Computed values

LAK run on TaBe3 (R-3m, no. 166), DFT-r2SCAN optimised crystal structure finished: ⟨v_F⟩ = 5.17 ×10⁵ m/s